First-principles data

Calculations on Cs3K(TeO3)2 [P-1, No. 2] with r2SCAN+rVV10 (remark: or more) yield a hole mass in the heaviest direction of 50 mₑ.